First-principles data

anatase (TiO2), Ni_Ti center, charge +1, spin 1/2, about Cs symmetry, nucleus: O with 1 Ni at 1.84 Å and 2 Ti at 2.17 to 2.39 Å, with the most spin
functional: r2SCAN on HSE06 geometries
remark: a lower, rearranged state exists
quadrupole coupling eQVzz/h of ¹⁷O: -11.6 MHz
net spin on the atom (in its Voronoi cell): 0.862 electrons

Ge(110) surface with all other sites capped by H, band of the umbrella of SiH3 bonded to Ge (one mode per cell) at the reacting site before the step SiH3* → SiH* + H2(g) (at two bonded surface atoms (Ge-SiH3 and Ge-H)), 1.4 nm² cell
functional: r2SCAN+rVV10
remark: not checked against measurements
infrared intensity (per cell, field normal to the surface): 100 km/mol

CoSi2 [Fm-3m], Bi on Si's site
functional: r²SCAN
Bader charge of Bi: 0.28 e
magnetic moment of Bi: 0 μB
relaxation volume: 14.5 Å³
shortest Bi-Co distance: 2.45 Å
shortest Bi-Si distance: 2.79 Å

amorphous oxide with a metal composition of In:Ga:Zn = 5:1:3, nearest metal to an H on metal at interstitial H (charge -1)
functional: HSE06 on r2SCAN geometries
remark: such values missed their lab check; a learned potential made the glass; some sites include a lasting rearrangement of the glass; most sites probably have a lower form
size of the quadrupole coupling C_Q of ⁶⁷Zn (mean over 11 sites where that is Zn): 18.5 MHz
size of the quadrupole coupling C_Q of ⁶⁷Zn (lowest of 11 sites where that is Zn): 8.6 MHz
size of the quadrupole coupling C_Q of ⁶⁷Zn (highest of 11 sites where that is Zn): 33.4 MHz
scatter (1σ) of the size of the quadrupole coupling C_Q of ⁶⁷Zn (over 11 sites where that is Zn): 6.8 MHz
size of the quadrupole coupling C_Q of ⁶⁷Zn (mean over the 4 sites where it's bonded to 3 O and 1 H): 16.4 MHz
size of the quadrupole coupling C_Q of ⁶⁷Zn (mean over the 7 sites where it's bonded to 4 O and 1 H): 19.7 MHz

HfZrO4 [Pc], Al on Hf's site next to Y on Zr's site, polar orthorhombic phase, Hf and Zr in alternate (001) planes, charge -1, spin 1/2, about C1 symmetry, nucleus: Zr with 7 O at 2.00 to 2.31 Å, 3.2 Å from the atom with the most spin
functional: HSE
remark: this charge is never the stable one; the isotropic part is numerically unsure by about 3 MHz; the isotropic part lacks core polarization
isotropic ⁹¹Zr hyperfine coupling a: 1.62 MHz

α-cristobalite SiO2(101) with 4.9 single silanols per nm², band of the bend of CH bonded to two C and Hf (the 5th highest in wavenumber of 6 such; 4 modes per cell) at the reacting site before the step O-Hf(C5H5)2Cl* + H2O → O-Hf(C5H5)2(OH)* + HCl (earlier: HfCp2Cl2 binds at O-H and loses Cl as HCl), 1.6 nm² cell
functional: GGA-PBEsol
remark: not checked against measurements
infrared intensity (per cell, field normal to the surface): 36 km/mol

Al7BN8 [Cm, No. 8], Co_B center, an ordered alloy
functional: r2SCAN with HSE06 band edges
remark: less sure for a partly filled d or f shell; the host's gap may be too narrow; this method missed its lab check
transition level above valence band (+1/0): 0.89 eV
transition level below conduction band (+1/0): 4.20 eV
transition level above valence band (0/-1): 2.04 eV
transition level below conduction band (0/-1): 3.04 eV

amorphous indium zinc oxide with an atomic In:Zn ratio of 1:5, O atom (neighbours Zn at 2.02 Å (which has 3 O), Zn at 2.05 Å (4 O), Zn at 2.08 Å (4 O), Zn at 2.11 Å (4 O), Zn at 2.17 Å (4 O); 2.75 Å from the defect) at an O vacancy (charge 0; the missing O was bonded to 4 Zn; nearest metals Zn at 1.7 Å, Zn at 1.8 Å, Zn at 1.9 Å, Zn at 2.1 Å and Zn at 3.2 Å)
functional: r2SCAN with a full core hole
remark: such values missed their lab check; a learned potential made the glass; it may ionize in a larger cell
shift of the onset of the O K-edge absorption (relative to the same atom without the defect): -0.33 eV
shift of the centroid of the O K-edge absorption (relative to the same atom without the defect): -0.06 eV

a Si vacancy near the interface of HfO2/SiO2 on Si(110), 2.7 Å into the Si from interface 4, the lower (110) face of Si against SiO2, at a site bonded to 4 Si
functional: TASK
remark: one site in one model; a nearby site is lower; a lower state of another sort isn't counted; not converged with the cell's size; the same calculation in HSE06 missed its lab check
effective correlation energy U (charge +1): 0.21 eV
effective correlation energy U (charge 0): 0.59 eV

dissociation of adsorbed CH3NH2 into adsorbed CH3 and NH2 on the Al-terminated (110) surface of D0₂₃ ZrAl3
functional: RPBE//rev-vdW-DF2
remark: not checked against measurements
reaction energy (each species adsorbed separately): -1.10 eV

corundum (Al2O3), (V_O–C_O) defect complex, net spin 1 μB at charge +3 and 0 μB at charge +2
functional: DD-r2SCAN
remark: it has rearranged away from the named sites; one charge is never the lowest (negative U); such barriers missed their lab check, and real ones can be far lower
classical capture barrier from the configuration-coordinate curves (hole capture at charge +2): 0.56 eV
Marcus capture barrier (hole capture at charge +2): 0.40 eV

aqueous [Pt(NO3)(OH)(H2O)2] complex, square planar, singlet, ligand bound by 1 O; ligand, in any protonation state: nitrate
functional: ωB97M-V/SMD//B3LYP-D4 with no outer waters
intrinsic atomic orbital charge on Pt: 0.90 e
intrinsic atomic orbital charge on the NO3 ligand: -0.69 e
mean intrinsic atomic orbital charge per water ligand: 0.19 e
intrinsic atomic orbital charge on the hydroxide ligand: -0.59 e
intrinsic atomic orbital charge on the most positive H: 0.454 e

amorphous gallium zinc oxide with an atomic Ga:Zn ratio of 1:1, Zn atom (with a share of the trapped electrons; neighbours O at 1.99, 2.03 and 2.13 Å; nearest metal Zn at 2.63 Å; 1.54 Å from the defect) at an O vacancy (charge 0; the missing O was bonded to 1 Ga and 3 Zn; nearest metals Zn at 1.5 Å, Zn at 1.6 Å, Zn at 1.9 Å, Ga at 1.9 Å and Zn at 3.7 Å)
functional: r²SCAN
remark: a learned potential made the glass
gain of s electrons in the atom's sphere (relative to the same atom without the defect): 0.04

Ta2AlC [P63/mmc, No. 194], one N atom captured by the C monovacancy, N next to 6 Ta
functional: r²SCAN
Bader charge of N: -1.76 e
Bader volume of N: 9.8 Å³

Br diffusion along the Σ11 (113)[1-10] symmetric tilt grain boundary in fcc Rh
functional: r²SCAN
remark: this method missed its lab check
segregation energy from its most stable site in bulk Rh (negative if bound): -0.74 eV

SiH3Cl* → SiH2Cl* + H* on Si-terminated Mo3Si(110) with 8.9 Si/nm² preadsorbed, 1.35 nm² cell
functional: RPBE//rev-vdW-DF2
reverse activation barrier from the separately adsorbed products: 1.06 eV
energy of the transition state relative to the gas-phase reactant: 0.60 eV